First-principles data

We ran LDA on the (101) surface of Ca3Y [P4/nmm] (11.1 Å film) and found that its theoretical electronic band gap is 0.00 eV.
We ran HSEsol on Ti2In [Cmcm] and found that its theoretical electronic band gap is 0.00 eV.
We ran PBEsol on the (0 0 1) In2NiDy surface [Cmcm] (film thickness 3.7 Å) and found that its net magnetic moment μ is 1.16 μB/atom.
We ran rVV10 on a sheet of MnS6F2 [C2/m] (2 layers) (remark: not the ground state) and found that its electron affinity is 4.43 eV.